## tetragonal NiAuSn$_{4}$ (P4/mmm)
DFT (PBEsol) results
density of states within about 0.4 eV of the Fermi level: 0.456 states/eV per atom
highest zone-centre vibration of the computed cell: 164.3 cm⁻¹

## Y3ScO (Pm-3m)
LAK results
density of states within about 0.4 eV of the Fermi level: 1.230 states/eV per atom

## monoclinic PdTeSe (P2$_{1}$/c), +1.6% [010] uniaxial strain, lateral dimensions fixed
DFT (r2SCAN) results
density of states within about 0.4 eV of the Fermi level: 0.510 states/eV per atom

## tetragonal La$_{5}$YAu$_{4}$Li$_{2}$ (I4mm)
DFT-LDA results
density of states within about 0.4 eV of the Fermi level: 1.061 states/eV per atom

## monoclinic V$_{3}$Zn$_{6}$Al$_{2}$Ga (C2/m), under 2 GPa
BEEF-vdW results
density of states within about 0.4 eV of the Fermi level: 0.415 states/eV per atom

## Mo4S2Se5Te (P3m1), on the lattice of Ti4S2Se5Te
DFT (r2SCAN) results
density of states within about 0.4 eV of the Fermi level: 0.639 states/eV per atom

## monoclinic NbWS$_{4}$ (P2/m)
rVV10 results
density of states within about 0.4 eV of the Fermi level: 0.502 states/eV per atom
highest zone-centre vibration of the computed cell: 381.1 cm⁻¹

## tetragonal RuCo$_{2}$NiSi$_{8}$ (P4/mmm), (001) in-plane biaxial strain of +1%
DFT-LDA results
remark: doubtful
density of states within about 0.4 eV of the Fermi level: 0.372 states/eV per atom

## orthorhombic HfPtNiZn (Imm2)
SG4 results
density of states within about 0.4 eV of the Fermi level: 0.586 states/eV per atom

## monoclinic Ta$_{2}$AlC (Cm)
hybrid DFT (HSE06) results
density of states within about 0.4 eV of the Fermi level: 0.252 states/eV per atom

## WV3S8 (P-6m2), on the lattice of WMo3S8
rVV10 results
density of states within about 0.4 eV of the Fermi level: 0.341 states/eV per atom
spin polarisation near the Fermi level: -37.43 %
largest spin moment on one atom: 0.815 μB

## orthorhombic Pd$_{4}$Ag$_{4}$AlGa (Cmmm)
DFT (r2SCAN) results
density of states within about 0.4 eV of the Fermi level: 0.265 states/eV per atom
shear modulus (Hill average): 45.91 GPa
Young's modulus (Hill average): 123.6 GPa
highest zone-centre vibration of the computed cell: 300.6 cm⁻¹
energy of mixing from Pd2Ag2Al and Pd2Ag2Ga in the I4/mmm structure: 0.326 meV/atom
Poisson's ratio (Hill average): 0.346